Calculated properties

PBEsol predicts that Zn2GaMg (Pmma) has an average volume per atom of 16.3 Å^3/atom.